formula & symmetry & case & theory & result \\
\hline
La₂WN₃ & C2/m & - & DFT-r2SCAN & volume 15.6 Å³ per atom \\
K₃YSi₂O₇ & P6₃/mmc & neutral oxygen monovacancy (V_O) & DFT-r2SCAN & change of the net moment by a vacancy 0.00 μB \\
V₁₅AsP₆₄ & C2 & - & DFT-r2SCAN & volume 16.7 Å³ per atom \\
Ga₄As₃N & P4̄3m & - & DFT-r2SCAN & bulk modulus 88 GPa \\
Sc₃AgN(210) surface & Pm3̄m & - & DFT-r2SCAN & surface energy 1.62 J/m² \\
Cu7Au3 & C2/m & (310) surface & DFT-r2SCAN & work function 4.73 eV \\
Ti2ZnN & P63/mmc & - & r2SCAN+rVV10, harmonic & lowest optical phonon at Γ (negative if imaginary) by r2SCAN 86 cm⁻¹; highest phonon at Γ without the LO shift by r2SCAN 621 cm⁻¹; lowest phonon among the waves that double the cell (negative if imaginary) by r2SCAN 50 cm⁻¹; most imaginary phonon (negative, or 0 if there is none) by r2SCAN 0 cm⁻¹; top of the phonon spectrum by r2SCAN 630 cm⁻¹; mean phonon frequency by r2SCAN 310 cm⁻¹ \\
Mn₃Pd₇(111̄) surface & C2/m & - & DFT-r2SCAN & surface energy 1.76 J/m² \\
SnGeSe2 & Pmc21 & neutral Se vacancy & r2SCAN+rVV10 & change of the net moment by a vacancy 0.00 μB \\
Y₃U₂Ru₄ & C2/m & - & DFT-r2SCAN & largest atomic moment 1.04 μB; magnetisation 0.00 T; size of the spin polarisation at Fermi level 0.00 %; lead of parallel spins over the best other order -10 meV per magnetic atom \\
BaSrGdBiO₆ & P1̄ & - & r2SCAN+rVV10 & energy of formation -2.69 eV per atom \\
ZrSI(001) surface & Pmmn & - & r2SCAN+rVV10 & surface energy 0.14 J/m² \\
AgCuHgGeTe₄(103) surface & I4̄ & - & r2SCAN+rVV10 & surface energy 0.45 J/m² \\
La₂Zn₅In & Amm2 & - & DFT-PBEsol & volume 20.5 Å³ per atom \\
titanium aluminum carbide 312 & P6₃/mmc & dilute limit of F doping & DFT-r2SCAN & heat of solution of F on C's site -3.77 eV; heat of solution of F on C's site at saturation 1.13 eV; change of volume by one atom of F on C's site 0.2 Å³ \\
HgZn₁₅Si₈O₃₂ & P1 & - & r2SCANh & net moment 0.00 μB per atom \\